First-principles data

the reaction Mo(CH2CHCH2)Cp(CO)2(g) + 3 chd(g) → Mo(s) + 3 C6H6(g) + 8/3 CH3CHCH2(g) + 2 CO(g) (chd: 1,3-cyclohexadiene) was studied in rev-vdW-DF2 (remark: this method missed its lab check, putting depositions too far uphill), where its reaction energy without zero-point or thermal corrections equals -0.01 eV, its reaction free energy ΔG(T = 200 °C, pi = 1 bar for each gas) equals -2.99 eV, its reaction free energy ΔG(T = 300 °C, pi = 1 bar for each gas) equals -3.57 eV and its reaction free energy ΔG(T = 400 °C, pi = 1 bar for each gas) equals -4.14 eV.
the reaction RuO4(g) → Ru(s) + 2 O2(g) was studied in r2SCAN+rVV10//rev-vdW-DF2 (remark: this method missed its lab check, putting depositions too far uphill), where its reaction energy without zero-point or thermal corrections equals 2.75 eV, its reaction free energy ΔG(T = 200 °C, pi = 1 bar for each gas) equals 1.97 eV, its reaction free energy ΔG(T = 300 °C, pi = 1 bar for each gas) equals 1.81 eV and its reaction free energy ΔG(T = 400 °C, pi = 1 bar for each gas) equals 1.65 eV.
the reaction Rh(hfac)(CO)2(g) + 4 H2(g) → Rh(s) + 3/2 CF3CHO(g) + 5/2 CO(g) + 3/2 CH4(g) + 3/2 HF(g) (hfac: hexafluoroacetylacetonate) was studied in RPBE//rev-vdW-DF2 (remark: this method missed its lab check, putting depositions too far uphill), where its reaction energy without zero-point or thermal corrections equals -0.76 eV, its reaction free energy ΔG(T = 200 °C, pi = 1 bar for each gas) equals -2.42 eV, its reaction free energy ΔG(T = 300 °C, pi = 1 bar for each gas) equals -2.84 eV and its reaction free energy ΔG(T = 400 °C, pi = 1 bar for each gas) equals -3.24 eV.
Within optB88-vdW//rev-vdW-DF2, the reaction Pt(MeCp)(CH3)3(g) + 1/2 Si2H6(g) → PtSi(s) + cyclo[C(CH2)CHCHCHCH](g) + 3/2 C2H4(g) + 7/2 H2(g) (remark: this method missed its lab check, putting depositions too far uphill) is found to have a reaction energy without zero-point or thermal corrections of 0.08 eV, a reaction free energy ΔG(T = 200 °C, pi = 1 bar for each gas) of -3.06 eV, a reaction free energy ΔG(T = 300 °C, pi = 1 bar for each gas) of -3.60 eV and a reaction free energy ΔG(T = 400 °C, pi = 1 bar for each gas) of -4.14 eV.